We ran r2SCAN+rVV10 on the reaction SiH4(g) + Cl* → H* + SiH3Cl(g) (exchange with a surface group; the two bonds swap partners) at a surface Ge atom on Ge(001)-(2×1)-Cl surface (A = 2.56 nm² per surface cell) and found that its H-Ge distance at the transition state (a bond that the reaction forms) is 1.68 Å, its Si-Cl distance at the transition state (a bond that the reaction forms) is 2.59 Å, its H-Si distance at the transition state (a bond that the reaction breaks) is 1.68 Å, its Ge-Cl distance at the transition state (a bond that the reaction breaks) is 2.77 Å and its lower bound on the transition state's imaginary frequency is 189 cm-1.